Calculated properties

Calculations on Ba3MgSi2 [Ibam] with r²SCAN yield an average QTAIM charge of Ba of 1.10 e, an average QTAIM charge of Mg of 1.43 e and an average QTAIM charge of Si of -2.36 e.
With r²SCAN, we obtain for Zr6RuAs2 [P-62m] a Re εr at 633 nm wavelength of -1.9 and an ε2 at 633 nm of 21.